Calculated properties

Ca4RhPd3 (No. 123), neutral vacancy on the Pd sublattice (V_Pd) (site 1 of 3), 32-atom supercell by r2SCAN → density of states within about 0.4 eV of the Fermi energy 0.356 states/eV per atom
ZnGa2SiAs4 (I-42m), In substituting for Ga, 1 in 10 by MACE-MPA-0 (machine-learned potential) → energy of substitution 0.4 eV
FeAl (Imma), neutral Al vacancy, 36-atom cell by PBEsol+DMFT → largest long-lived d-shell local moment in the paramagnetic state 1.502 μB, maximum equal-time d-shell moment 2.165 μB
Sr2ScRuO6 (No. 12), neutral vacancy on the O sublattice (V_O) (5-fold site), 30-atom supercell by B3LYP (remark: not the ground state) → computed gap between the highest occupied and lowest unoccupied levels 0.000 eV, net spin magnetisation per cell 9 μB, largest local magnetic moment (spin contribution) 2.168 μB
gold(II) fluoride (No. 64) by rVV10 → volume per atom 16 Å³ per atom
Al5P3As2 (C2), neutral P vacancy (site 1 of 2), 30-atom cell by DD-r²SCANH (remark: doubtful) → computed largest energy gap near the Fermi level 1.041 eV
ordered Ga0.4Al0.6P (No. 160), (11-20) slab, 5.8 Å thick layer by HSE06 → average nearest-neighbor distance ⟨dNN⟩ 2.335 angstrom, film thickness measured between the outermost atomic centers 4.256 angstrom, shortest interatomic distance d_min 2.312 angstrom
ScNi2Ge2 (No. 139) by SevenNet-l3i5 (machine-learned potential) → stiffness matrix element C44 29.23 GPa, ν (Hill average) 0.405, polycrystalline longitudinal sound velocity 4.672 km/s, isotropic aggregate VS 1.865 km/s, Debye temperature from elastic constants 254.2 K
titanium disulphide (No. 12), 2D sheet, thickness of 2 layers by r²SCAN-L → ionization potential (IP) 5.9 eV
Hg2OCl (No. 2) by DD-PBE0 → computed largest energy gap near the Fermi level 2.793 eV, computed gap between the highest occupied and lowest unoccupied levels 2.793 eV
In2GaAlSe6 (No. 15), (110) slab, 8.7 Å thick layer by SevenNet-0+D3(BJ) (machine-learned potential) → E_surf 0.6 J/m^2
AgInSn3 (No. 12) by PET-MAD-S 1.6 (machine-learned potential) → formation energy 0.1 eV atom⁻¹